DFT results

Task: estimate the hybrid DFT (HSE06) result for a Si dangling bond (backed by two Si and one Ge, a model of the Pb1 centre) with added F near the interface of SiO2 on Si0.75Ge0.25(001) strained to Si (1.0 Å into the Si0.75Ge0.25 from interface 1) (remark: one site in one model; the site was built around H, so may be tight; a lower structure may be missing; not checked against measurements).
Answer: binding energy (positive if bound) relative to interstitial F 8.4 Å into the Si0.75Ge0.25 (Fermi level at the VBM of Si0.75Ge0.25) 2.34 eV, binding energy (positive if bound) relative to interstitial F 8.4 Å into the Si0.75Ge0.25 (Fermi level at mid-gap of Si0.75Ge0.25) 2.79 eV and binding energy (positive if bound) relative to interstitial F 8.4 Å into the Si0.75Ge0.25 (Fermi level at the CBM of Si0.75Ge0.25) 2.43 eV